Within a mean-field microkinetic model on RPBE//rev-vdW-DF2 (worse than guessing on published processes), thermal ALD of HfSi on Si-terminated HfSi(210) (axes b < c < a) from Hf(CH3O)(MeCp)2(CH3), then Si2H6 (doses: 10 Pa for 2 s then 100 Pa for 10 s, with 5 s purges) (remark: this model missed its lab check; the model has no sink for the precursor's carbon, so any that stays limits growth; no growth of HfSi; that may be false, as this functional puts deposition too far uphill) is found to have a net Hf growth per cycle (100 °C) of 0.00 atoms/nm², a net Si growth per cycle (100 °C) of 0.00 atoms/nm², a net Hf growth per cycle (200 °C) of 0.00 atoms/nm², a net Si growth per cycle (200 °C) of 0.00 atoms/nm², a net Hf growth per cycle (300 °C) of 0.00 atoms/nm² and a net Si growth per cycle (300 °C) of 0.00 atoms/nm².

The point defect N_O in hexagonal lanthanum sesquioxide (charge +4, at a 4-fold site of O, C1 but nearly Cs symmetry, local vibrational mode: the 3rd highest of 3, mostly of atoms other than the defect's N) was studied in r2SCAN, where its share of the mode's kinetic energy (on an O 1.37 Å from the defect's N) equals 0.45, its share of the mode's kinetic energy (on an O 1.36 Å from the defect's N) equals 0.44 and its share of the mode's kinetic energy (on the defect's N) equals 0.09.

A Cl atom (bonded to 2 Cu of the surface) of the adsorbed product of the step MoCl5 → MoCl4* + Cl* on adsorbate-free Cu(110) (coverage 0.93 per nm²) was studied in PBEsol ΔSCF on r2SCAN+rVV10 geometries (remark: its lab check passed, but had no case like this; the product may have lower forms), where its core-level Cl 2p3/2 binding energy (from the Fermi level, calibrated to one measured line) equals 198.10 eV.

An O atom (bonded to 3 In and 1 Zn; 2.98 Å from the defect) at an O vacancy with one H 3.3 Å away (charge -1; as H on metal; the missing O was bonded to 2 In and 2 Zn; the metals nearest to the vacant site are In at 1.6 Å, Zn at 1.8 Å, Zn at 2.0 Å, Zn at 2.3 Å and Zn at 3.6 Å) in In-Ga-Zn oxide (amorphous, 5:1:6 metal atomic ratio) was studied in r2SCAN (remark: not checked against measurements; a learned potential made the glass; it may ionize in a larger cell; metals trap two of the electrons, and in HSE06 such forms are almost never as stable as charge +1; without the cell's charged background, about 0.2 eV higher per unit of positive charge; with the core hole its sign may differ), where its initial-state O 1s binding-energy shift (relative to its element's mean in the defect-free film) equals 0.24 eV and its initial-state O 1s binding-energy shift (relative to the same atom without the defect) equals 0.06 eV.